First-principles data

| Compound | Space group | Functional | Calculated smallest direct gap [eV] |
|---|---|---|---|
| CuAgHgSnSe4 | I-4 | revPBE0+SOC | 0.777 |